First-principles data

Within MACE-MPA-0 (machine-learned potential), WCo4Al in F-43m is found to have an incompressibility of 215 GPa. VSn3S4Te4 in C2 was studied in MACE-MPA-0 (machine-learned potential) (remark: without LO-TO splitting), where its highest optical phonon frequency at Γ equals 275 cm-1. Within r2SCAN+D3(BJ), Mo3VS2Se6 in Pm (-1.2% biaxial strain in the (001) plane) is found to have a cell volume per atom of 19.2 A^3/atom. Sc5PdAl4 in P4/mmm, #123 was studied in PBEsol, where its elastic stiffness constant C44 equals 75.24 GPa and its polycrystalline Poisson's ratio ν (Hill average) equals 0.303. Within PBEsol, Au4In4TeSe7 in Pm, #6 is found to have a calculated VBM–CBM gap of 1.30 eV. Within HSE06, Au4Ge in I-42m is found to have a calculated VBM–CBM gap of 0.00 eV. Within MVS, Mg2SnS2Te in P3m1, #156 is found to have a calculated VBM–CBM gap of 0.74 eV. Within PBEsol, Hg3ZnTe4 in Amm2, #38 is found to have a mass density of 7.439 g/cm^3, a mean NN distance of 2.731 Å, a lattice constant a of 4.524 Å, a b of 9.061 Å, a lattice constant c of 12.82 Å and a ⟨dNN⟩ (Te site, 4-fold coordination) of 2.776 Å. Zr2PtNiGe2 in R3m, #160 was studied in r2SCAN, where its elastic stiffness constant C13 equals 97.63 GPa, its elastic stiffness constant C33 equals 263.7 GPa, its elastic stiffness constant C44 equals 72.32 GPa, its polycrystalline Poisson's ratio ν (Hill average) equals 0.291, its polycrystalline P-wave velocity equals 5.318 km s⁻¹ and its polycrystalline transverse sound velocity equals 2.886 km s⁻¹. Within MACE-MPA-0 (machine-learned potential), SrSc2TiO6 in P4/mmm, #123 is found to have a lowest zone-centre optic mode frequency (negative when imaginary) of -327.9 cm-1. Hf4FeCu3 in Pmmm, #47 (+2.4% biaxial strain in the (001) plane) was studied in OFR2, where its density of states N(E) averaged over approximately EF ± 0.2 eV equals 0.943 states/eV per atom, its spin polarization near the Fermi level equals 10.29 % and its largest local magnetic moment (spin contribution) equals 1.014 Bohr magnetons. Within HSE06, Co9AgCu2 in P-1, #2 (P-1 order with 50% unlike pairs) (remark: doubtful: it includes the strain energy of another functional's geometry) is found to have an enthalpy of formation of 0.05 eV/atom. Within PET-OMat-S (machine-learned potential), Hf2Ir2Zn in P4/mbm, #127 is found to have a lowest zone-centre optic mode frequency (negative when imaginary) of -62.57 cm-1. Within SevenNet-l3i5 (machine-learned potential), NiPtSi2 in Pmc21 (on the lattice of IrPtSi2) is found to have a Hill shear modulus of 37.62 GPa, a VRH Young's modulus of 101.7 GPa, a polycrystalline Poisson's ratio ν (Hill average) of 0.351, a polycrystalline P-wave velocity of 4.372 km s⁻¹, a polycrystalline transverse sound velocity of 2.094 km s⁻¹ and a Debye temperature ΘD from the average sound velocity of 284.3 K. RhCoAl in Fmmm was studied in PBEsol, where its cell volume per atom equals 13.9 A^3/atom. NbMoAl6 in P4/mmm, #123 was studied in HSE06, where its elastic stiffness constant C33 equals 285.3 GPa, its elastic stiffness constant C44 equals 108.1 GPa, its polycrystalline Poisson's ratio ν (Hill average) equals 0.228, its polycrystalline P-wave velocity equals 7.549 km s⁻¹, its polycrystalline transverse sound velocity equals 4.479 km s⁻¹ and its Debye temperature ΘD from the average sound velocity equals 595.4 K.